First-principles data

BaAg2CrS4 in I222 by r²SCAN -> rigidity modulus 15.6 GPa, E-modulus 41.8 GPa, ν 0.34, D_calc 4.72 g/cc, K 41.1 GPa, universal anisotropy 0.43
Ca3CeTi4O12 in Pm by r2SCAN+U -> DOS at the Fermi level 0.15 per eV per atom
La3Cu7Si4 in C2/m by r²SCAN -> interband ε_2 at 0.5 eV 56, interband ε_2 at 0.75 eV 36, interband ε_2 at 1 eV 26, interband ε_2 at 1.25 eV 28, interband ε_2 at 1.5 eV 26, interband ε_2 at 2 eV 18
C13H9NO2 in P21 by r2SCAN+rVV10 -> DOS effective mass m_d* of the conduction band 6.6 m_e, effective density of states at the conduction band edge at room temperature 4.3e+20 per cm³, splitting between the lowest and second-lowest conduction bands 0.00 eV, m_h* 4.4 m_e, density of states effective mass of holes 7.2 m_e, effective DOS N_v (T = 300 K) 4.8e+20 per cm³